When a two-dimensional structure of PtPdSe2TeS is calculated with MS2 (remark: doubtful: it includes the strain energy of another functional's geometry), the mixing energy relative to isostructural PtPdSe2S2 and PtPdSe2Te2 sheets is 8.535 meV per atom.